Simulation summary

According to RPA@r²SCAN, MoPt (P4/mmm) has a ΔE_f of -0.32 eV/atom.
At the HSE06 level, HfSrP2O8 (P-3, #147) shows a ΔE_f of -2.96 eV/atom.
At the PBEsol level, Hf2SnPbO8 (C2) shows a ΔE_f of -2.38 eV/atom.
According to PET-OMat-S (machine-learned potential), NiCu3 (R-3m, #166) has a ΔE_f of 0.05 eV/atom.